## orthorhombic Pt3Si [#62], As-for-Si substitution, 1 out of 8
r2SCAN+rVV10+SOC results
density of states within about 0.4 eV of the Fermi level: 0.321 states/eV per atom

## L12 FeNi3, Ti-for-Fe substitution, 11.1% Ti doping
DFT-PBEsol results
density of states within about 0.4 eV of the Fermi level: 0.863 states/eV per atom
spin polarisation near the Fermi level: -51.49 %
net spin moment of the cell: 37.83 μB
largest spin moment on one atom: 2.901 μB

## Rh2Al2Ge [P-3m1]
HISS results
density of states within about 0.4 eV of the Fermi level: 0.306 states/eV per atom

## CsCl-type RuTi, Na-for-Ti substitution, 6.25% Na doping
DFT-HSE06 results
density of states within about 0.4 eV of the Fermi level: 0.207 states/eV per atom

## tetragonal In2SbTi5 [#139], neutral Sb interstitial, 32-atom supercell
DFT-PBEsol results
density of states within about 0.4 eV of the Fermi level: 0.894 states/eV per atom

## orthorhombic NiPt3RhW [#63]
DFT-r2SCAN results
density of states within about 0.4 eV of the Fermi level: 1.014 states/eV per atom

## monoclinic Pt6Rh2Ru [#12], neutral Ru monovacancy, 36-atom supercell
r2SCAN+D3(BJ)-ATM+SOC results
density of states within about 0.4 eV of the Fermi level: 1.342 states/eV per atom

## D022 Al3Nb, Mg-for-Al substitution (site 1 of 2), 1 out of 27
DFT-HSE06 results
density of states within about 0.4 eV of the Fermi level: 0.176 states/eV per atom

## tetragonal RhSn2 [#140], Re-for-Sn substitution, 1 out of 16
rSCAN results
density of states within about 0.4 eV of the Fermi level: 0.490 states/eV per atom

## tetragonal Fe4Ga3V [#139]
DFT-r2SCAN results
remark: doubtful
density of states within about 0.4 eV of the Fermi level: 0.806 states/eV per atom
spin polarisation near the Fermi level: -44.42 %
largest spin moment on one atom: 2.023 μB

## WC-type TeZr, Cl-for-Te substitution, 1 out of 18
DFT-r2SCAN results
density of states within about 0.4 eV of the Fermi level: 0.348 states/eV per atom

## tetragonal CuIr4P3Y2 [#115], neutral P monovacancy (4-fold site), 40-atom supercell
DFT-PBEsol results
density of states within about 0.4 eV of the Fermi level: 0.378 states/eV per atom